First-principles data

## monoclinic Na2ZrSe3 (010) in C2/m, 6.0 Å slab
mBEEF results
remark: doubtful: it includes the strain energy of another functional's geometry
specific surface energy: 0.82 J/m^2

## trigonal MgYAlGe2 (11-20) in P3m1, 6.4 Å slab
HSE06 results
remark: doubtful: it includes the strain energy of another functional's geometry
specific surface energy: 1.15 J/m^2

## CdHg2S3 in Imm2, (100) surface, 4.1 Å film
r²SCAN+SOC results
remark: doubtful: it includes the strain energy of another functional's geometry
specific surface energy: 0.25 J/m^2

## tetragonal Ca5Mg4Y (101) in P4/mmm, 11.4 Å slab
PET-OMAD-S (machine-learned potential) results
specific surface energy: 0.63 J/m^2

## rhombohedral B2PSb (11-20) in R3m, 5.2 Å slab
PBEsol results
specific surface energy: 1.31 J/m^2

## tetragonal Li4IrO4 (110) in I4/m, 10.1 Å slab
HSE06 results
remark: not the ground state; doubtful: two programs disagree under PBEsol
specific surface energy: 0.65 J/m^2

## orthorhombic La4SbSe2S (110) in Imma, 12.2 Å slab
HSE06 results
remark: doubtful: it includes the strain energy of another functional's geometry
specific surface energy: 0.49 J/m^2

## C40 TiSi2 in P6222, (0001) surface, 8.7 Å film
WC results
remark: doubtful: it includes the strain energy of another functional's geometry
specific surface energy: 1.99 J/m^2

## tetragonal TaMn4Al3 (110) in P4/mmm, 8.5 Å slab
MACE-MPA-0 (machine-learned potential) results
specific surface energy: 1.86 J/m^2

## K4ZnSb2 in R-3m, (11-20) surface, 8.9 Å film
HSE06 results
specific surface energy: 0.27 J/m^2

## rhombohedral LaNi2In (11-20) in R-3m, 4.4 Å slab
PBEsol results
specific surface energy: 1.26 J/m^2

## tetragonal AgCu2Al2 (100) in P4/mbm, 10.7 Å slab
EAM (force field) results
specific surface energy: 1.21 J/m^2